Computed values

Formula, Symmetry, System, Theory, Remark, Surface energy γ [J/m^2]
wurtzite BP, P63mc, "(10-10) surface, 13.9 Å film", PBE, -, 1.47
CeTh2O6, Immm, "(001) face, film 5.8 angstroms in thickness", SevenNet-l3i5 (machine-learned potential), -, 1.26
Sr2LiGe3, Pnnm, "(010) face, film 17.6 angstroms in thickness", r2SCAN, doubtful: it includes the strain energy of another functional's geometry, 0.40
Pb2TeS, R-3m, "(11-20) face, film 4.4 angstroms in thickness", PET-OMAD-S (machine-learned potential), -, 0.25
Zn3SSeTe, P3m1, "(11-20) face, film 8.2 angstroms in thickness", PET-OMAD-S+D3(BJ) (machine-learned potential), -, 0.57
Ti2CN, C2/m, "(010) surface, 6.0 Å film", r2SCAN, -, 3.40
InGa2Al2As5, I-4m2, "(100) surface, 4.1 Å film", PBEsol, -, 0.57
epsilon-Cu3Sn, Pmmn, "(100) surface, 4.3 Å film", PET-OMat-S (machine-learned potential), -, 0.97
PdNiSi2, Pmc21, "(010) surface, 5.9 Å film", PBEsol, doubtful: it includes the strain energy of another functional's geometry, 2.10
Al2InP2As, Imm2, "(100) face, film 6.0 angstroms in thickness", PBE, doubtful: it includes the strain energy of another functional's geometry, 0.76
scandium oxide (Sc2O3), R-3c, "(0001) face, film 9.6 angstroms in thickness", PBEsol, doubtful: it includes the strain energy of another functional's geometry, 1.25
InGaAs2, Pmn21, "(100) surface, 8.3 Å film", PET-OMat-S (machine-learned potential), -, 0.47
rock-salt cadmium sulfide, Fm-3m, "(110) face, film 9.5 angstroms in thickness", r2SCAN, doubtful: it includes the strain energy of another functional's geometry, 0.79
ZnCd2S2Se, I-4m2, "(100) face, film 6.1 angstroms in thickness", MACE-MPA-0 (machine-learned potential), -, 0.34
TiTa, Cmmm, "(100) surface, 8.1 Å film", PBEsol, -, 2.21
Al2RhRu, P4/mmm, "(110) face, film 4.2 angstroms in thickness", r2SCAN, -, 2.48